{"formula": "isolated neutral Te–Ba diatomic system", "case": "lowest-energy state found, with respect to the isolated atoms", "xc": "scalar-relativistic CCSD(T)", "remark": "not checked against measurements; less sure, as one determinant describes the pair poorly", "pair potential V(r) at r = 0.9 Å [eV]": 521.8}
{"formula": "β-Si3N4(0001) with 6.0 NH2 and 6.0 NH per nm², after adsorbing 4.0 HCl per nm²", "case": "removal of one surface atom as NH3(g), 1.50 nm² surface cell", "xc": "HSE06//r2SCAN+rVV10", "remark": "not checked against measurements; an upper bound", "ΔE_rem (minimum over sites found, any ligands supplied by the surface) [eV]": 0.37}
{"formula": "clean Mo(110)", "case": "reaction F* + BF2* → BF3 (ligand's removal by a reducing agent's fragment; following BF3 → BF2* + F*; the grafted B is bonded to two Mo of the surface), 1.12 nm² surface cell", "xc": "rev-vdW-DF2//r2SCAN+rVV10", "remark": "not checked against measurements", "ΔE to the non-interacting products (reaction energy) [eV]": 0.59, "pre-desorption reaction energy (to adsorbed products) [eV]": -0.05, "energy required to desorb the gaseous product [eV]": 0.64}
{"formula": "cubic lanthanum dihydride", "case": "DFT-r2SCAN optimised crystal structure", "xc": "PBEsol", "ρ₀ × λ, isotropic constant electron mean free path [×10⁻¹⁶ Ω m²]": 17.3}